First-principles data

| Formula | Space group | Case | Method | Result |
|---|---|---|---|---|
| Cu₂In₂S₅Zn | Cm, #8 | - | r2SCAN | rms vibrational amplitude of copper along a single axis at T = 0 K 0.055 angstrom; rms vibrational amplitude of zinc along a single axis at T = 0 K 0.049 angstrom; rms vibrational amplitude of indium along a single axis at T = 0 K 0.041 angstrom; rms vibrational amplitude of sulfur along a single axis at T = 0 K 0.051 angstrom |
| Rb2Au2Sn | C2/c | 197Au Mössbauer spectrum | r2SCAN | QS(Au) 3.26 mm/s; main component V_zz of the EFG tensor at Au 30.2 ×10²¹ V/m²; quadrupole asymmetry parameter for gold 0.32 |